Computed values

With GGA-PBEsol, we obtain for Co3Ge [Pm-3m] a density of states within about 0.2 eV of the Fermi level of 1.682 states/eV per atom, a mean Fermi velocity of 1.445 10⁵ m/s, a spin polarisation near the Fermi level of -53.46 % and a largest spin moment on one atom of 0.921 μB.